Computed values

a-InGaZnO₄ at a low density of 5.24 g/cm³, In atom (bonded to 5 O; 3.68 Å from the defect) at an O vacancy (charge 0; the missing O was bonded to 1 Ga and 2 Zn; nearest metals Ga at 1.6 Å, Zn at 1.7 Å, Zn at 2.1 Å, Zn at 2.9 Å and Ga at 3.0 Å) by DFT (r2SCAN) (remark: such values missed their lab check, which had only other elements; a learned potential made the glass; includes a lasting rearrangement of the glass) -> C_Q(¹¹⁵In) 100 MHz, quadrupolar asymmetry 0.88